| Crystal | System | Theory | ⟨S²⟩(R = 1.8 Å) | ⟨S²⟩(R = 2 Å) | ⟨S²⟩(R = 2.2 Å) |
|---|---|---|---|---|---|
| free pair of neutral boron and mercury atoms | spin-polarized (unrestricted), lowest state found | scalar-relativistic r²SCAN | 0.76 | 0.76 | 0.76 |